Computed values

When TaNbS5 (Amm2) is calculated with vdW-DF-cx, the N(E) within ~0.2 eV of EF is 0.576 states/eV per atom. We ran DFT-LDA on rutile molybdenum dioxide (optimized at 5 GPa starting from the Pnnm phase) and found that its N(E) within ~0.2 eV of EF is 1.004 states/eV per atom, its degree of spin polarisation around EF is 29.66 % and its largest on-site spin moment is 1.107 Bohr magnetons. When Pb4C3Ge (P-4m2) (+2% isotropic strain within the (001) plane) is calculated with r²SCAN, the N(E) within ~0.2 eV of EF is 0.214 states/eV per atom and the mean in-plane stress (negative in compression) is 1.831 GPa. When BaCaCr2O6 (P4/mmm) is calculated with GGA-PBE (remark: not the ground state), the N(E) within ~0.2 eV of EF is 0.673 states/eV per atom, the degree of spin polarisation around EF is 96.92 % and the largest on-site spin moment is 1.832 Bohr magnetons. We ran DFT-LDA on Zr5C2N3 (R-3m) and found that its N(E) within ~0.2 eV of EF is 0.231 states/eV per atom. We ran DFT-LDA on Ni3Si (Pm-3m) and found that its N(E) within ~0.2 eV of EF is 0.529 states/eV per atom, its ⟨vF⟩ is 1.542 10⁵ m/s, its Hill shear modulus is 124.8 GPa, its Young's modulus (Voigt–Reuss–Hill average) is 323.6 GPa, its C11 is 387.5 GPa and its C12 is 203.7 GPa. When it is measured, the Young's modulus is 139.3 GPa. We ran GGA-PBEsol on Zr2Nb3CN4 (Immm) (remark: doubtful: the k-mesh, or the interpolation on it, may be too coarse) and found that its N(E) within ~0.2 eV of EF is 0.418 states/eV per atom. When RuCoSi2 (P21) is calculated with r²SCAN, the N(E) within ~0.2 eV of EF is 0.071 states/eV per atom, the degree of spin polarisation around EF is 40.55 % and the largest on-site spin moment is 0.996 Bohr magnetons. We ran MS2 on Pd2Ni2GeSi3 (Pm) (+3% biaxial strain in the (001) plane) and found that its N(E) within ~0.2 eV of EF is 0.255 states/eV per atom. When SrSnS3 (P63/mmc) is calculated with DFT-LDA (remark: doubtful), the N(E) within ~0.2 eV of EF is 0.169 states/eV per atom. We ran GGA-PBE on MnFe3 (R-3m) and found that its N(E) within ~0.2 eV of EF is 1.123 states/eV per atom, its ⟨vF⟩ is 2.846 10⁵ m/s, its degree of spin polarisation around EF is 48.30 % and its largest on-site spin moment is 2.024 Bohr magnetons. When CaTiB4C4 (P4/m) (-2% isotropic strain within the (001) plane) is calculated with LAK, the N(E) within ~0.2 eV of EF is 0.129 states/eV per atom. We ran DFT-LDA on Ag2Al3 (P-3m1) (-3% uniaxial strain along [0001]) and found that its N(E) within ~0.2 eV of EF is 0.330 states/eV per atom. We ran GGA-PBEsol on PbNaO2 (P4/mmm) and found that its N(E) within ~0.2 eV of EF is 0.179 states/eV per atom, its ⟨vF⟩ is 7.629 10⁵ m/s, its Hill shear modulus is 56.19 GPa, its Young's modulus (Voigt–Reuss–Hill average) is 142.8 GPa, its C11 is 163.4 GPa and its C12 is 72.52 GPa. When CsCl-type cobalt monosilicide (Pm-3m) (+3.6% isotropic strain within the (111) plane) is calculated with GGA-PBEsol, the N(E) within ~0.2 eV of EF is 0.868 states/eV per atom, the ⟨vF⟩ is 2.439 10⁵ m/s, the degree of spin polarisation around EF is -56.82 %, the largest on-site spin moment is 0.529 Bohr magnetons, the energy relative to the unstrained structure is 26.09 meV atom⁻¹ and the mean in-plane stress (negative in compression) is 10.96 GPa. We ran GGA-PBE on fluorite-type PtSn2 and found that its N(E) within ~0.2 eV of EF is 0.368 states/eV per atom and its ⟨vF⟩ is 9.069 10⁵ m/s. We ran BLYP on PbVO2S (P4/mmm) (under 9 GPa) and found that its N(E) within ~0.2 eV of EF is 0.345 states/eV per atom, its degree of spin polarisation around EF is 62.14 % and its largest on-site spin moment is 0.964 Bohr magnetons. We ran optB88-vdW on Hf3CoPd2Ge3 (Amm2) and found that its N(E) within ~0.2 eV of EF is 0.597 states/eV per atom. When tetragonal SRO (I4/mcm) (-3% isotropic strain within the (001) plane) is calculated with LAK, the N(E) within ~0.2 eV of EF is 0.257 states/eV per atom, the degree of spin polarisation around EF is -82.47 % and the largest on-site spin moment is 1.465 Bohr magnetons. Measurements on unstrained SrRuO3 (perovskite, Pnma) find an ordered moment of 1.4 μB (for Ru, neutron diffraction). We ran GGA-PBEsol on Hf3Zr3Al2N2 (Amm2) (+3.6% biaxial strain in the (100) plane) and found that its N(E) within ~0.2 eV of EF is 0.540 states/eV per atom, its energy relative to the unstrained structure is 35.20 meV atom⁻¹ and its mean in-plane stress (negative in compression) is 8.982 GPa. When CuNi3 (Pm-3m) (under 6 GPa) is calculated with LDA (VWN) (remark: doubtful), the N(E) within ~0.2 eV of EF is 1.293 states/eV per atom and the degree of spin polarisation around EF is -39.45 %. When ordered SrSnSe1.5Te1.5 (Cm) (using the Ca2Sn2Se3Te3 cell parameters) is calculated with GGA-PBE, the N(E) within ~0.2 eV of EF is 0.178 states/eV per atom. We ran vdW-DF-cx on AlGaNAs (P-6m2) (remark: doubtful) and found that its N(E) within ~0.2 eV of EF is 0.043 states/eV per atom. When W3Ag (P2/m) (+1% isotropic strain within the (010) plane) is calculated with AM05, the N(E) within ~0.2 eV of EF is 0.693 states/eV per atom, the energy relative to the unstrained structure is 4.394 meV atom⁻¹ and the mean in-plane stress (negative in compression) is 4.329 GPa.